Ge on Si's site near the interface of SiO2 on Si0.75Ge0.25(110) strained to Si, 2.0 Å into the amorphous SiO2 from interface 1, at a site bonded to 4 O, Fermi level at the VBM of Si0.75Ge0.25, against Ge and Si
functional: r2SCAN
remark: one site in one model; not checked against measurements
formation energy of the defect with charge q = 0: 3.55 eV

HfC (Fm-3m), Li migration by the vacancy mechanism, on Hf's site, paired with a vacancy of Hf
functional: r2SCAN
remark: not checked against measurements; activation energies built on it missed their lab check
3D migration barrier: 4.71 eV
highest saddle-point energy for solute jumps, relative to the most stable solute–vacancy pair: 1.79 eV

amorphous Ga-Zn mixed oxide with a molar Ga-to-Zn ratio of 1:2, O atom (neighbours Ga at 1.88 Å (which has 4 O), Zn at 2.01 Å (3 O), Zn at 2.06 Å (4 O), Zn at 2.10 Å (4 O); 2.31 Å from the defect) at an O vacancy holding one H (charge 0; as H on metal; the missing O was bonded to 2 Ga and 1 Zn; nearest metals Zn at 1.6 Å, Ga at 2.0 Å, Ga at 2.6 Å, Ga at 3.2 Å and Zn at 3.2 Å)
functional: HSE06 on r2SCAN geometries
remark: a learned potential made the glass; it may ionize in a larger cell; this form is never the stable one in HSE06
s contribution to the local spin moment in the PAW sphere: 0.008 electrons
p-orbital spin population in the atom's PAW sphere: 0.066 electrons

gaseous GeMe2Cl, name: chlorodimethylgermanium
functional: binary-encounter-Bethe (BEB) theory on G0W0 levels//ωB97X-D3(BJ)
remark: not checked against measurements
electron-impact total ionization cross section (TICS) at 10 eV: 0.243 Å²
electron-impact total ionization cross section (TICS) at 12 eV: 0.719 Å²
electron-impact total ionization cross section (TICS) at 15 eV: 2.37 Å²
electron-impact total ionization cross section (TICS) at 20 eV: 5.76 Å²
electron-impact total ionization cross section (TICS) at 30 eV: 10.2 Å²
electron-impact total ionization cross section (TICS) at 50 eV: 13.4 Å²

cluster of 5 Zn atoms on Ti(0001), most stable configuration found, no reaction with the surface
functional: RPBE
remark: the same calculation in r2SCAN+rVV10 missed its lab check; a larger cell may hold a lower, longer shape; the slab's magnetism may be an artefact
energy gain per atom on clustering of isolated adatoms (positive if clustering is favourable): 0.04 eV
reaction energy for cluster(N) → cluster(N−1) + isolated adatom, all adsorbed: 0.02 eV
ΔE per atom relative to bulk metal: -0.48 eV
cluster binding energy per atom with respect to atoms in vacuum (> 0 if bound): 1.22 eV
fragmentation energy, N → 3 + 2 atoms, both fragments adsorbed: 0.00 eV

amorphous 3:2:1 indium-gallium-zinc oxide, O atom (bonded to 1 In, 2 Ga and 1 Zn at 1.87 to 2.57 Å), no defects, quench #8
functional: LAK on r2SCAN geometries
remark: such values missed their lab check; a learned potential made the glass
C_Q (e²qQ/h) of ¹⁷O: 2.63 MHz

4H-SiC (P63mc), B on Si's site next to S on C's site, 4H polytype, charge +1, on the Si site with 4 C at 1.88 to 1.89 Å and the C site with 4 Si at 1.88 to 1.90 Å
functional: r2SCAN
remark: such values missed their lab check
C 1s ΔBE (initial state, defective minus perfect crystal, 3-atom average at 2.1 Å from the defect center): 0.40 eV
C 1s initial-state CLS (binding-energy scale, perfect-crystal reference) of one atom at a distance of 3.3 Å from the defect centre: 0.55 eV
C 1s ΔBE (initial state, defective minus perfect crystal, 2-atom average at 3.9 Å from the defect center): 0.57 eV
C 1s ΔBE (initial state, defective minus perfect crystal, 2-atom average at 4.1 Å from the defect center): 0.60 eV

bare Co(0001), N atom (bonded to 3 Si, and to Co of the surface) of intact adsorbed trisilylamine, coverage 1.19 per nm²
functional: PBEsol ΔSCF on r2SCAN+rVV10 geometries
remark: its lab check passed, but had no case like this; at best metastable, as a reacted form is lower
binding energy of the N 1s photoemission line (zero at the Fermi level, calibrated using one measured line): 397.46 eV

normal spinel Al2MgO4, platinum interstitial defect (Pt_i)
functional: HSE06
remark: the guest may have taken a host atom's site
d_min(Pt–O), q = +4: 1.98 Å
d_min(Pt–Al), q = -2: 2.36 Å

amorphous Ga-Zn mixed oxide with a molar Ga-to-Zn ratio of 2:1, O atom (bonded to 2 Ga and 1 Zn; 3.10 Å from the defect) at an O vacancy holding two H (charge +2; as one H on metal and a hydroxyl; the missing O was bonded to 2 Ga and 2 Zn; nearest metals Ga at 1.9 Å, Zn at 1.9 Å, Ga at 2.4 Å, Zn at 2.5 Å and Zn at 3.3 Å)
functional: r2SCAN
remark: such values missed their lab check; a learned potential made the glass
C_Q (e²qQ/h) of ¹⁷O: 5.26 MHz
EFG asymmetry parameter η: 0.63

HfO2, recoiling O atom, monoclinic baddeleyite structure, axes a < b < c, β = 99°, bonded to 4 Hf, 192-atom cell at 0 K, kicked along [1 0.58 -0.25], 31° from pointing at a bonded neighbour, on a line that passes 1.0 Å from the O atom 2.8 Å ahead, one trajectory after a recoil of 35.7 eV
functional: r2SCAN molecular dynamics
PE at 27.63 fs, referenced to the perfect lattice: 14.07 eV
PE at 41.5 fs, referenced to the perfect lattice: 23.62 eV
PE at 62.92 fs, referenced to the perfect lattice: 23.33 eV
PE at 93.46 fs, referenced to the perfect lattice: 25.20 eV
PE at 139.31 fs, referenced to the perfect lattice: 20.97 eV
PE at 209.43 fs, referenced to the perfect lattice: 17.32 eV

GaN, complex formed by fluorine at the nitrogen position and indium at the gallium position (FN–InGa), defect charge of +2
functional: r2SCAN
q_Bader(Ga) averaged over 2 atoms 3.8 Å from the defect center: 1.62 e
q_Bader(N) averaged over 2 atoms 4.0 Å from the defect center: -1.60 e
q_Bader(Ga) averaged over 2 atoms 4.1 Å from the defect center: 1.61 e

gas-phase reaction between Al(C2H5)3 and atomic H yielding Al(CH3CH)(C2H5)2 and H2 by abstraction
functional: ωB97M-V//ωB97X-D3(BJ)
ΔrH(298 K): -45.3 kJ mol⁻¹
molar Gibbs energy change on reaction at 100 °C and a pressure of 1 bar: -55.2 kJ mol⁻¹
molar Gibbs energy change on reaction at 200 °C and a pressure of 1 bar: -58.1 kJ mol⁻¹
molar Gibbs energy change on reaction at 300 °C and a pressure of 1 bar: -61.1 kJ mol⁻¹
molar Gibbs energy change on reaction at 400 °C and a pressure of 1 bar: -64.2 kJ mol⁻¹

amorphous Ga-Zn mixed oxide with a molar Ga-to-Zn ratio of 5:1, Ga atom (neighbours O at 1.87, 1.92, 1.96 and 1.97 Å; H at 1.69 Å; nearest metal Zn at 2.77 Å; 1.69 Å from the defect) at an O vacancy holding two H (charge 0; as two H on metals; the missing O was bonded to 3 Ga; nearest metals Ga at 1.8 Å, Ga at 2.1 Å, Ga at 2.2 Å, Ga at 3.1 Å and Zn at 3.4 Å)
functional: HSE06 on r2SCAN geometries
remark: such values missed their lab check; a learned potential made the glass
NQCC C_Q for Ga-71: 16.4 MHz
EFG asymmetry parameter η: 0.52

AlN, complex formed by oxygen at the nitrogen position and zirconium at the aluminum position (ON–ZrAl), charge 0, spin 1, about Cs symmetry, nucleus: Al with 4 N at 1.84 to 1.90 Å, 3.26 Å from the atom with the most spin, mean of 2 alike
functional: PBEsol on HSE06 geometries
remark: the ground state is unsure; the sign means little, as η is near 1
²⁷Al quadrupolar coupling constant: -2.42 MHz

bixbyite In2O3 (Ia-3), Mo on In's site next to interstitial F, charge 0, spin 1, on the In site with 6 O at a mean 2.19 Å, about C1 symmetry, nucleus: F with 1 Mo at 2.07 Å, 2 In at 2.23 to 2.31 Å and 2 O at 2.33 to 2.37 Å, part of the defect, 2.07 Å from the atom with the most spin
functional: HSE06
remark: in a test radical the isotropic part was over 25% off the all-electron value
smallest-magnitude ¹⁹F HFC tensor principal component: -1.06 MHz
¹⁹F principal hyperfine coupling constant (intermediate in magnitude): -14.7 MHz
largest-magnitude principal value of the ¹⁹F hyperfine tensor: 30.1 MHz
core-polarization contribution to the isotropic ¹⁹F hyperfine constant: -1.27 MHz